First-principles data

ZrFe5P3 (space group Pnma) by DFT (r2SCAN) -> nearest neighbours (Fe–P) 2.19 Å, nearest neighbours (Zr–P) 2.76 Å
Y3Mg3Au2Al (space group P-62m) by DFT (r2SCAN) -> colour CIELAB (L*) 83, colour CIELAB (a*) 1, colour CIELAB (b*) 2, colour CIELAB (C*) 2
Cu₂In₂O₅ (space group P2/c) by r2SCAN shifted to the HSE06 gap -> theoretical onset above band gap 0.42 eV, onset of direct absorption at 10 per μm 3.22 eV, direct absorption at 589 nm 0.00 per μm, efficiency of an ideal solar cell 0.5 μm thick by direct absorption 5.2 %
LiAgF2 (space group C2/m) by DFT (r2SCAN) -> mean electron effective mass 1.10 m_e